DFT results

1. LiTaO3, Ag_i migration, rhombohedral, q=+2, unpaired electrons: 1: HSE06 (remark: this method missed its lab check) Em in the (0 0 1) plane 1.61 eV
2. scheelite HfGeO4, F substituting for O: r²SCAN with HSE06 band edges ZPL (h⁺ capture at q = -1) 4.46 eV, relaxation energy E_rel (hole capture, initial charge -1) 1.34 eV, average vibrational quantum for hole capture by a center of charge -1 69 meV, Huang–Rhys factor (lower bound) for hole capture in the -1 charge state 19.4, classical barrier height Eb for nonradiative h⁺ capture at q = -1 1.83 eV, emission maximum assuming radiative hole capture by a center of charge -1 3.13 eV